Calculated properties

| Formula | Case | Theory | Remark | Hf 4f7/2 XPS peak position on a binding-energy scale zeroed at the adsorbate-free surface's vacuum level and calibrated with one measured line [eV] |
|---|---|---|---|---|
| bare monoclinic HfO2(001) | surface Hf atom (bonded to 6 O, and to O of the adsorbate; 1.1 Å below the adsorbate-free surface's top heavy atom) beside reacted acetylacetone (enol) (split into C5H7O2 (on Hf) and H (on O)), coverage 0.95 per nm² | HSE06 ΔSCF on r²SCAN+rVV10 geometries | its lab check passed, but had no case like this; the surface is metastable, as it has a lower form; its calibration, in a metal, may not carry over; other products may be lower; less sure for a transition metal in a compound | 22.06 |